DFT results

N substituting for O close to the interface between amorphous Al2O3 and bixbyite In2O3(001) (0.1 Å into the bixbyite In2O3 from interface 1) was studied in HSE06 (remark: one site in one model; this method missed its lab check), where its position of the 0/-1 defect level above the bixbyite In2O3 valence band maximum equals 2.07 eV.